First-principles data

| compound | space group | functional | V/N [A^3/atom] |
|---|---|---|---|
| NH₂Cl₃ | P2₁/m | r2SCAN+D4 | 17.5 |